DFT results

With PET-OMat-S (machine-learned potential), we obtain for the neutral selenium vacancy (site 2 of 3) in CdS3Se3Zn5 (Cm, #8) (36-atom supercell, elemental reference states) a formation energy of 3.54 eV.
With vdW-DF3-opt2, we obtain for the (10-10) surface of Ta2Co3Sn (P63/mmc) (12.9 Å film) (remark: doubtful: it includes the strain energy of another functional's geometry) a surface energy of 3.02 J/m2.
Calculations on AgSe3SrY (Cmcm, #63) with DFT-r2SCAN yield a theoretical widest gap near the Fermi level of 1.781 eV and a theoretical gap between filled and empty levels of 1.781 eV.
Calculations on Cd substituting for In (site 4 of 5) in In5AlAs3Sb3 (Pm) (1 in 10) with DFT-HSE06 yield a substitution energy of 0.86 eV.
With HISS, we obtain for GeInPt5 (P4/mmm, #123) a density of states within about 0.4 eV of the Fermi level of 0.299 states/eV per atom.
With r2SCAN+SOC, we obtain for In substituting for Mg in SrMg2Rh (Cmcm) (1 in 16) a density of states within about 0.4 eV of the Fermi level of 0.499 states/eV per atom.
Calculations on the (10-10) surface of CoAl5 (P-3m1) (7.3 Å film) with DFT-PBEsol yield a theoretical band gap of 0.00 eV.
With MACE-MPA-0 (machine-learned potential), we obtain for IrCo4Ni2 (R3m) a formation energy of 0.07 eV/atom.
Calculations on As3Cs2K2Mg4Sb (I4mm, #107) with DFT-r2SCAN yield a mean electron effective mass of 0.19 m_e.
With SevenNet-0 (machine-learned potential), we obtain for Mg4Cu5Zn (P4/mmm) a lowest optical phonon at the zone centre (negative if imaginary) of 58.74 cm⁻¹.
Calculations on niobium substituting for magnesium in chalcopyrite MgP2Si (1-in-10 replacement) with DFT-HSE06 (remark: doubtful: it includes the strain energy of another functional's geometry) yield a substitution energy of 2.48 eV.
Calculations on a (11-20)-oriented surface of AgAu2GaSc4 (R-3m, #166) (7.1 Å thick) with DFT-HSE06 (remark: doubtful: it includes the strain energy of another functional's geometry) yield a surface energy of 1.21 J/m2.
Calculations on AgCdGaTe3 (Cc, #9) with DFT-r2SCAN yield a formation energy of -0.40 eV/atom.
Calculations on arsenic substituting for phosphorus (4-fold site) in Cu4GeP3Sr2 (P-4m2, #115) (1-in-12 replacement) with DFT (LDA) yield a density of states within about 0.4 eV of the Fermi level of 0.299 states/eV per atom.
Calculations on V substituting for Ta in TaAs (I41md) (1 in 18) with r2SCAN0 (remark: doubtful) yield a theoretical widest gap near the Fermi level of 0.469 eV and a theoretical gap between filled and empty levels of 0.469 eV.
With revM06, we obtain for Ba2CdO6Po (Fm-3m, #225) (remark: doubtful) a theoretical widest gap near the Fermi level of 2.645 eV.
Calculations on Fe2PtNi (I4/mmm) with r2SCAN+rVV10 yield a density of states within about 0.2 eV of the Fermi level of 0.602 states/eV per atom, a mean Fermi velocity of 4.973 10⁵ m/s, a spin polarisation near the Fermi level of -55.01 % and a largest spin moment on one atom of 3.114 μB.
With DFT-HSE06, we obtain for a neutral Cs interstitial in CsSrF3 (P4/mbm) (30-atom cell) (remark: doubtful) a net spin moment of the cell of 0.500 μB and a largest spin moment on one atom of 0.068 μB.
Calculations on the neutral carbon vacancy (site 1 of 3) in ordered Hf0.2Ti0.8C (R-3m, #166) (calculated in a cell of 40 atoms) with DFT-HSE06 yield a density of states within about 0.4 eV of the Fermi level of 0.134 states/eV per atom.
With r2SCAN50, we obtain for a neutral Mg vacancy (next to 2 S and 2 Se) in Mg3Pb3S4Se2 (C2) (36-atom cell) a theoretical gap between filled and empty levels of 1.942 eV.
Calculations on a (100)-oriented surface of Al2CaTe4 (P4/nbm, #125) (4.0 Å thick) with r2SCAN+D4 yield a theoretical band gap of 2.46 eV.
Calculations on Te substituting for I in PtBr2I2 (Cmmm) (1 in 10) with HLE17 yield a net spin moment of the cell of 0.999 μB and a largest spin moment on one atom of 0.573 μB.
Calculations on Ag3Mg2Sc2 (R-3m, #166) with DFT-PBEsol yield a volume of 20.1 Å³/atom.
Calculations on aluminum substituting for nickel in B2NbNi (Pnma, #62) (dopant: Al, 12.5%) with DFT-PBEsol yield a density of states within about 0.4 eV of the Fermi level of 0.364 states/eV per atom.
Calculations on a (110)-oriented surface of half-Heusler AsLiZn (F-43m, #216) (12.5 Å thick) with DFT-r2SCAN yield an ionization energy of 4.12 eV.
Calculations on FePPd (P4/nmm, #129) with MGGAC yield a density of states within about 0.2 eV of the Fermi level of 0.795 states/eV per atom.
With DFT-r2SCAN, we obtain for the (001) surface of Sc3Te4 (C2/m) (12.6 Å film) a mean distance to the nearest neighbour of 2.801 Å, a distance between the film's outermost nuclei of 12.09 Å and a shortest distance between two atoms of 2.660 Å.
With DFT (LDA), we obtain for InSbSn (P63mc, #186) a theoretical band gap of 0.00 eV.
Calculations on a sheet of ZrTiSe2Te2 with DFT-r2SCAN yield a work function of 5.12 eV.
Calculations on FePd9Sn2 (P4/mmm, #123) with mBEEF yield a density of states within about 0.4 eV of the Fermi level of 0.554 states/eV per atom, a spin polarisation near the Fermi level of -20.15 % and a largest spin moment on one atom of 3.598 μB.
With DFT-PBEsol, we obtain for a (010)-oriented surface of GeSi5 (P21/m, #11) (H-passivated thin film, t = 3.9 Å) an ionization energy of 5.03 eV.
Calculations on C4HfSi2Zr (P3m1, #156) with SCAN+rVV10 yield a volume of 13.1 Å³/atom.